Simulation summary

compound & symmetry & system & method & result \\
\hline
AlMn$_{3}$Ta$_{2}$ & P4/mmm, #123 & - & r2SCAN meta-GGA & volume 14.7 Å³/atom \\
RbHSe & P21/m & - & BEEF-vdW & transverse speed of sound in a polycrystal 1.297 km/s; elastic Debye temperature 135.9 K \\
SnSeTe & I2$_{1}$2$_{1}$2$_{1}$, #24 & - & r2SCAN meta-GGA & onset of strong absorption (10 per μm) 1.859 eV; reflectance at 589 nm 36.51 %; refractive index at 589 nm 3.504; extinction coefficient at 589 nm 1.337; refractive index at 193 nm 1.503; extinction coefficient at 193 nm 1.776 \\
TaPt6Pb & Cmmm & Cmmm order & PET-OMat-S (machine-learned potential) & volume 16.8 Å³/atom \\